Computed values

am-SiO$_{2}$ with a surface OH concentration of 4.1 per nm², C atom (in a molecule with no bond to the surface; bonded to H and 2 C; one of 5 alike) of intact adsorbed benzaldehyde, areal coverage of 0.69 per square nanometer | r2SCAN on r2SCAN+rVV10 geometries (remark: one small patch, and a learned potential made the glass; the surface is metastable, as it has a lower form; at best metastable, as a reacted form is lower) | Bader charge of C (ground state) 0.02 e | Bader charge of C (with the core hole, counting its charge) -1.22 e | adsorbate's gain of Bader electrons with the core hole (which overstates the charge transfer) 0.07 | range of the initial-state C 1s shifts over the like atoms (highest less lowest) 0.34 eV
gas-phase dissociative electron attachment e⁻ + PhPO3H2 → C6H6O2P (SMILES O=[P](O)c1ccccc1) + OH⁻, parent molecule: phenylphosphonic acid | r2SCAN-D4//ωB97X-D3(BJ) (remark: not checked against measurements) | thermochemical threshold energy at 0 K 3.16 eV
two H trapped at one O vacancy in amorphous In–Ga–Zn–O with an In:Ga:Zn cation ratio of 10:1:1 | HSE06 (remark: a learned potential made the glass; not checked against measurements; a larger cell would probably lower r2SCAN's barrier at most sites) | standard deviation over sites of the lowest single-hop barrier (charge 0, from two H on metals to H2) 0.35 eV
elementary step CH$_{2}$C(C)CHC* → CH$_{2}$CCHC* + C* over Ru(0001) in the presence of 9.8 preadsorbed O* per nm², in-plane cell area 1.02 nm² | rev-vdW-DF2 (remark: not checked against measurements; the layer rearranges into a higher form than its reference, and a lower one may exist) | reaction energy (each species adsorbed separately) 1.04 eV